First-principles data

formula	case	theory	remark	result
bare W(110)	reaction [C6H6N]* + Hf(MeCp)2Me2 → Me* + [C6H6N]Hf(MeCp)2Me* (Hf(MeCp)2Me2 = dimethylbis(methylcyclopentadienyl)hafnium) at a full inhibitor layer of aniline (bound by aniline → C6H6N* + ½ H2; 2.7 per nm²), 1.48 nm² cell, gas at 10 Pa	transition-state theory on optB88-vdW//r²SCAN+rVV10	not checked against measurements; the product can fall back, so it assumes a further step that takes 1 s; with estimated vibrations	log10 of the net rate per site in s⁻¹, ignoring competing reactions (150 °C) -2.8; log10 of the net rate per site in s⁻¹, ignoring competing reactions (250 °C) -4.8; log10 of the net rate per site in s⁻¹, ignoring competing reactions (350 °C) -6.6
(111) face of TiN with a complete fluorine adlayer in the bulk-continuation nitrogen sites	reaction F* + MoOCl4 → Cl* + MoOFCl3, supercell area of 0.93 nm²	optB88-vdW//r²SCAN+rVV10	not checked against measurements; a structure isn't fully relaxed; the product isn't quite the equation's	reaction energy (from the separated reactants to the separated products, with the surface annealed) -0.18 eV
amorphous WO$_{3}$ with an OH density of 4.1 nm⁻², as a model of native W oxide	reaction O-H* + Hf(NMe2)4 → O-Hf(NMe2)3* + HNMe2 (Hf(NMe2)4 = tetrakis(dimethylamido)hafnium) at a full inhibitor layer of butylphosphonic acid (bound by BuPO3H2 + OH* → PC4H10O3* + H2O; 1.4 per nm²), supercell area of 1.46 nm²	optB88-vdW//r²SCAN+rVV10	not checked against measurements; a higher saddle may lie on the way; an unconfirmed saddle; may be too low, as electrons probably enter the slab's coarsely sampled conduction band; one patch of a glass that a learned potential made	transition-state energy (relative to the separated reactants) -1.00 eV; shift of the transition-state energy by the inhibitor (inhibited less uninhibited surface, each at its best site) 0.46 eV
a-HfO$_{2}$ with 6.7 F/nm²	reaction F* + Hf(MeCp)2Me(OMe) → Me* + Hf(MeCp)2F(OMe) (Hf(MeCp)2Me(OMe) = methoxo(methyl)bis(methylcyclopentadienyl)hafnium), supercell area of 1.19 nm²	r²SCAN+rVV10	this method missed its lab check on barriers; a lower path may exist; one patch of a glass that a learned potential made; the slab has a lower form	activation barrier (from the adsorbed state) 1.62 eV; transition-state energy (relative to the separated reactants) -0.38 eV
OH- and NH-terminated β-Si$_{3}$N$_{4}$(0001) (6.0 OH/nm², 6.0 NH/nm²)	reaction Ru(C6H6)(chd) → Ru(C6H6)* + chd (Ru(C6H6)(chd) = (benzene)(1,3-cyclohexadiene)ruthenium), 10 Pa gas pressure, 1.50 nm² cell	transition-state theory on optB88-vdW//r²SCAN+rVV10	r2SCAN+rVV10 missed its lab check on sticking probabilities; a higher saddle may lie on the way; a lower path may exist; a structure isn't fully relaxed; the saddle covers only part of the step; the saddle may be that of another motion; the slab has a lower form; with estimated vibrations	log10 of the rate constant of the reaction from the adsorbed state in s⁻¹ (250 °C) -21.1
hydroxylated monoclinic ZrO2(-111), with 4.5 bridging OH per nm², carrying the product of O-H* + Mo(NtBu)2(NMe2)2 → O-Mo(NtBu)2(NMe2)* + HNMe2	H2 adsorbed, 1.33 nm² cell, gas at 10 Pa	transition-state theory on r²SCAN+rVV10	not checked against measurements	log10 of the equilibrium fractional coverage by the intact molecule, ignoring reactions (250 °C) -7.8
H-terminated Si(100)-(2×1), one H per surface dimer atom	reaction Si-H* + MoO2(acac)2 → Si-MoO2(acac)* + Hacac (MoO2(acac)2 = bis(acetylacetonato)dioxomolybdenum), 10 Pa gas pressure, 2.36 nm² cell	transition-state theory on optB88-vdW//r²SCAN+rVV10	r2SCAN+rVV10 missed its lab check on sticking probabilities; with estimated vibrations	log10 of the net rate per site in s⁻¹, ignoring competing reactions (150 °C) -15.9; log10 of the net rate per site in s⁻¹, ignoring competing reactions (250 °C) -13.4; log10 of the net rate per site in s⁻¹, ignoring competing reactions (350 °C) -11.6; log10 of the net rate per site in s⁻¹, ignoring competing reactions (450 °C) -10.3
bare (100) face of copper	reaction Hf(NMe2)4 → C8H23HfN4* + H* (by C-H scission; Hf(NMe2)4 = tetrakis(dimethylamido)hafnium) at a full inhibitor layer of aniline (bound by aniline → C6H6N* + ½ H2; 3.9 per nm²), less one molecule per cell,, 10 Pa gas pressure, 1.01 nm² cell	transition-state theory on r²SCAN+rVV10	not checked against measurements; a product has no bond to the surface, and might desorb; assumes that the H is carried off; from a constrained structure, not a true saddle; the inhibitors move aside, over an unknown barrier; with estimated vibrations	log10 of the net rate per site in s⁻¹, ignoring competing reactions (150 °C) -8.6; log10 of the net rate per site in s⁻¹, ignoring competing reactions (250 °C) -8.0; log10 of the net rate per site in s⁻¹, ignoring competing reactions (350 °C) -7.6
bare (0001) face of ruthenium	reaction Rh(acac)3 → Rh(acac)2* + acac* (Rh(acac)3 = tris(acetylacetonato)rhodium) at a full inhibitor layer of aniline (bound by aniline → C6H6N* + ½ H2; 1.9 per nm²), supercell area of 1.57 nm²	r²SCAN+rVV10	-	Bader charge of the reacting Rh atom at the transition state 0.70 e
bare Mo(110)	WCl5 adsorbed, 1.12 nm² cell	r²SCAN+rVV10	-	change in the cell's dipole moment on adsorption (positive if its positive end points outward) -0.46 e Å; change in work function on adsorption 0.69 eV; zero-point correction to the adsorption energy 0.01 eV; harmonic entropy of adsorption (250 °C, 1 bar) -194 J/(mol K)
amorphous SiO$_{2}$ with 4.1 OH/nm²	reaction O-[C3H9Si]* + Si(NCO)4 → O-Si(NCO)3* + [C3H9Si]NCO at a full inhibitor layer of (dimethylamino)trimethylsilane (bound by SiMe3(NMe2) + H* → SiC3H9* + C2H7N; 2.8 per nm²), less one molecule per cell,, 10 Pa gas pressure, 1.45 nm² cell	transition-state theory on HSE06-D3(BJ)//r²SCAN+rVV10	not checked against measurements; one patch of a glass that a learned potential made; the slab has a lower form; with estimated vibrations	log10 of the net rate per site in s⁻¹, ignoring competing reactions (150 °C) -22.9; log10 of the net rate per site in s⁻¹, ignoring competing reactions (250 °C) -19.0; log10 of the net rate per site in s⁻¹, ignoring competing reactions (350 °C) -16.4
amorphous Al$_{2}$O$_{3}$ with 7.2 OH/nm²	reaction [C5H7O2]* + Mo(NMe2)4 → NMe2* + [C5H7O2]Mo(NMe2)3* (Mo(NMe2)4 = tetrakis(dimethylamido)molybdenum) at a full inhibitor layer of acetylacetone (enol) (bound by Hacac + OH* → C5H7O2* + H2O; 3.6 per nm²), 10 Pa gas pressure, 1.11 nm² cell	transition-state theory on r²SCAN+rVV10	not checked against measurements; from a constrained structure, not a true saddle; one patch of a glass that a learned potential made; the slab has a lower form; the top may be a constrained point on the way into the layer; with estimated vibrations	log10 of the rate constant of the reaction from the adsorbed state in s⁻¹ (250 °C) -15.5
Si$_{0.5}$Ge$_{0.5}$(100) with OH on each dimer's Si and H on its Ge, on alternate sides of the row	reaction O-[C3H9Si]* + HfCl4 → O-HfCl3* + [C3H9Si]Cl at a full inhibitor layer of (dimethylamino)trimethylsilane (bound by SiMe3(NMe2) + H* → SiC3H9* + C2H7N; 3.3 per nm²), supercell area of 1.22 nm²	rev-vdW-DF2//r²SCAN+rVV10	not checked against measurements; a higher saddle may lie on the way; one random arrangement of the alloy	transition-state energy (relative to the separated reactants) 2.41 eV; activation barrier (from the adsorbed state) 2.71 eV
bare (111) face of platinum	reaction [C2H3O2]* + Ru(tmm)(CO)3 → [C2H3O2]Ru(tmm)(CO)2* + CO (Ru(tmm)(CO)3 = tricarbonyl(trimethylenemethane)ruthenium) at a full inhibitor layer of acetic acid (bound by AcOH → C2H3O2* + ½ H2; 7.2 per nm²), less one molecule per cell,, supercell area of 1.67 nm²	r²SCAN+rVV10	an unconfirmed saddle	Bader charge of the reacting O atom at the transition state -1.23 e; Bader charge of the reacting Ru atom at the transition state 0.90 e; Bader charge of the reacting C atom at the transition state 1.16 e
hexagonal La$_{2}$O$_{3}$(0001) surface with a hydroxyl density of 10.0 OH/nm²	reaction MoCl5 → MoCl4* + Cl* at a full inhibitor layer of butanethiol (bound by BuSH + OH* → C4H9S* + H2O; 5.8 per nm²), 10 Pa gas pressure, 1.20 nm² cell	transition-state theory on optB88-vdW//r²SCAN+rVV10	not checked against measurements; a structure isn't fully relaxed; a surface atom is drawn up, over an unknown barrier; from a constrained structure, not a true saddle; the final products' energy is unknown; the slab has a lower form; the surface has many forms, and lower ones may exist; with estimated vibrations	log10 of the net rate per site in s⁻¹, ignoring competing reactions (250 °C) -33.1; log10 of the net rate per site in s⁻¹, ignoring competing reactions (400 °C) -26.1; log10 of the net rate per site in s⁻¹, ignoring competing reactions (550 °C) -21.6
amorphous MoO3 with 4.1 OH per nm² (a model of molybdenum's native oxide)	reaction Ru(tmm)(CO)3 → Ru(tmm)(CO)2* + CO (Ru(tmm)(CO)3 = tricarbonyl(trimethylenemethane)ruthenium) at a full inhibitor layer of butylphosphonic acid (bound by BuPO3H2 + OH* → PC4H10O3* + H2O; 3.4 per nm²), 1.46 nm² cell	optB88-vdW//r²SCAN+rVV10	not checked against measurements; from a constrained structure, not a true saddle; one patch of a glass that a learned potential made	transition-state energy (relative to the separated reactants) 1.52 eV; activation barrier (from the adsorbed state) 2.24 eV; shift of the transition-state energy by the inhibitor (inhibited less uninhibited surface, each at its best site) 1.04 eV
bare Ir(111)	reaction Ru(EtCp)2 → Ru(EtCp)* + EtCp* (Ru(EtCp)2 = bis(ethylcyclopentadienyl)ruthenium), 1.02 nm² cell, gas at 10 Pa	transition-state theory on rev-vdW-DF2//r²SCAN+rVV10	this method missed its lab check on sticking probabilities; a higher saddle may lie on the way; crowded by its periodic images; the adsorbed molecule has a nearly broken bond	Arrhenius activation energy of the reaction from the adsorbed state (250 °C) 0.54 eV; log10 of the rate constant of the reaction from the adsorbed state in s⁻¹ (250 °C) 8.6
wurtzite CoO(0001) with 5.7 bridging OH per nm² (a model of native cobalt oxide)	reaction MoO2Cl2 → MoO2Cl2* (between the inhibitors) at a full inhibitor layer of 3-hexyne (bound by hexyne + H* → C6H11*; 2.8 per nm²), less one molecule per cell,, 10 Pa gas pressure, 1.40 nm² cell	transition-state theory on HSE06-D3(BJ)//r²SCAN+rVV10	not checked against measurements; a lower path may exist; a surface atom is drawn up, over an unknown barrier; from a constrained structure, not a true saddle; the reference layer relaxed to a lower form; the top may be a constrained point on the way into the layer; with estimated vibrations	log10 of the rate constant of the reaction from the adsorbed state in s⁻¹ (400 °C) 0.2